Simulation summary

We ran PBEsol on Fe2AuCo2NiGa2 (P-4m2) (remark: without LO-TO splitting) and found that its highest optical phonon frequency at Γ is 268 cm⁻¹.
We ran r²SCAN on Sc2S3 (Fddd) and found that its V/N is 21 Å³/atom.
We ran revPBE0 on MnGe2SSe2 (Imm2) and found that its largest local magnetic moment (spin contribution) is 4.521 Bohr magnetons.
We ran r²SCAN on B2 CoFe (Pm-3m) (-0.8% uniaxial strain along [001]) and found that its DOS near EF (about ±0.2 eV) is 0.346 states/eV per atom, its mean Fermi speed is 6.636 10⁵ m/s, its spin polarisation near the Fermi level is -25.69 %, its largest local magnetic moment (spin contribution) is 3.093 Bohr magnetons, its orbital magnetic moment μL of the most magnetic species is 0.044 Bohr magnetons and its strain energy Es is 0.443 meV atom⁻¹. As measured, unstrained CoFe (Pm-3m) has an ordered moment of 2.9 μB (for Fe).
We ran OFR2 on Ti2NbSb (Ama2) and found that its DOS near EF (about ±0.2 eV) is 1.398 states/eV per atom.
When Hf4Se5S3 (Pm) is calculated with vdW-DF2, the V/N is 27 Å³/atom.
We ran PBEsol on Zr2CdC (P63/mmc) and found that its E_form is -0.6 eV per atom.
We ran rVV10 on C5H4O3 (P21/c) (external pressure of 4 GPa) and found that its direction-averaged hole mass mh (harmonic mean) is 4.049 m_0.
We ran GW (G₀W₀@HSE06) on IrKSe2 (R-3m) (in the unit cell of KIrS2) and found that its theoretical Eg^dir is 2.313 eV.
When GaSeF (P63mc) is calculated with r²SCAN, the E_form is -1.3 eV per atom.
We ran r²SCAN on BiAu3S4 (C2/m) and found that its E_form is -0.1 eV per atom.
When SeOH2 (Pca21) (at 4.5 GPa) is calculated with RS-DDH, the theoretical Eg^dir is 3.392 eV.
When Cs2KCoC6N6 (Fm-3m) is calculated with r²SCAN, the theoretical band gap is 4.9 eV.
We ran vdW-DF3-opt2 on Na2BrI (P4/mmm) and found that its G_Hill is 11.34 GPa, its E_Hill is 28.59 GPa, its elastic stiffness coefficient c11 is 34.59 GPa, its elastic stiffness coefficient c12 is 16.97 GPa and its elastic stiffness coefficient c13 is 8.04 GPa.
When Ag5Pt3 (Cmmm) is calculated with PET-MAD-S 1.6 (machine-learned potential) (remark: without LO-TO splitting), the highest optical phonon frequency at Γ is 181 cm⁻¹.
We ran HSE06 on Ti6N6TeS2 (P-31m) and found that its elastic stiffness coefficient c33 is 282.1 GPa, its elastic stiffness coefficient c44 is 96.95 GPa, its ν_VRH is 0.293, its vL (polycrystal) is 7.575 km/s, its transverse elastic wave velocity in the polycrystal is 4.098 km/s and its Debye temperature from elastic constants is 584.5 K.
When Zn2Cu2Sr3Sb4 (P-3m1) is calculated with LDA (remark: doubtful: it includes the strain energy of another functional's geometry), the E_form is -0.6 eV per atom.
We ran PET-OMat-S (machine-learned potential) on SrLuCuS2Se (Cmcm) and found that its V/N is 23 Å³/atom.
We ran r²SCAN-L on Ag2Pd5As (I4/mmm) and found that its DOS near EF (about ±0.2 eV) is 0.479 states/eV per atom.
We ran PBEsol on Ti2RuNiBi2 (I-42d) (-0.8% biaxial strain in the (001) plane) and found that its V/N is 19 Å³/atom.
When BaBe2CdB2O6F2 (P-3) is calculated with r²SCAN (remark: doubtful), the direction-averaged hole mass mh (harmonic mean) is 1.936 m_0.
We ran HSE06 on Sn3AgAu4Eu2 (P-4m2) and found that its total magnetic moment per atom is 1.4 μB/atom.
We ran HSE06 on SrAgTeBr (P4/nmm) (on the lattice of SrAgTeCl) and found that its theoretical Eg^dir is 2.317 eV and its direction-averaged hole mass mh (harmonic mean) is 0.535 m_0.
We ran PBEsol on KUCuTe3 (Cmcm) and found that its incompressibility is 23 GPa.
We ran HSE06 on MoLiRbO4 (P31c) and found that its V/N is 18 Å³/atom.
We ran PBEsol on Fe2Sb3 (R-3c) (biaxial ε∥ = +0.75%, (0001) plane) and found that its strain energy Es is 0.985 meV atom⁻¹ and its average in-plane normal stress (+ tensile, − compressive) is 1.149 GPa.
We ran PBEsol on CoNi7 (I4/mmm) and found that its V/N is 10 Å³/atom.
We ran PBEsol on AuIr3 (P4/mmm) and found that its DOS near EF (about ±0.2 eV) is 0.783 states/eV per atom, its mean Fermi speed is 5.365 10⁵ m/s and its energy relative to the I4/mmm phase is -140.6 meV atom⁻¹.
When Ge4STe3 (R3m) (+0.5% biaxial strain in the (0001) plane) is calculated with PBEsol, the V/N is 25 Å³/atom.
We ran BEEF-vdW on HfGeO4 (Cmmm) and found that its Debye temperature from elastic constants is 559.1 K.
When Sc6AsP2Sb3 (C2/m) (biaxial ε∥ = -1%, (010) plane) is calculated with SevenNet-l3i5 (machine-learned potential), the strain energy Es is 1.612 meV atom⁻¹ and the average in-plane normal stress (+ tensile, − compressive) is -1.167 GPa.
We ran PBEsol on valentinite (Sb2O3) (ε_[001] = -0.75%, uniaxial) and found that its strain energy Es is 0.326 meV atom⁻¹ and its tension-positive uniaxial stress is -0.695 GPa.